Simulation summary

r2SCAN+rVV10 run on ThIr5(0001) grown on NiSb(0001) finished: work of separation = 3.96 J m⁻², shortest nearest-neighbour distance across the interface = 2.30 Å, Φ(ThIr5) − Φ(NiSb) = 0.97 eV
HSE06 + spin-orbit coupling run on ZnSe/Ge0.96875Si0.03125 heterostructure grown on Ge(110) (remark: this method failed a lab check: barrier for electrons) finished: ΔEc (Ge0.96875Si0.03125 relative to ZnSe) = -0.039 eV
r2SCAN+rVV10 run on Pm-3m BaMoO3(110) on C2/m Ga2O3(100) (remark: this method failed a lab check: work of separation) finished: work of separation = 0.86 J m⁻²
r2SCAN+rVV10 run on Sn(100) in contact with polar orthorhombic hafnia-structured ZrO2(210) (remark: this method failed a lab check: a work of adhesion's change between two substrates) finished: work of separation = 0.72 J m⁻², adhesion work (no more than twice the surface energy of the metal) = 0.72 J m⁻², contact angle = 78 °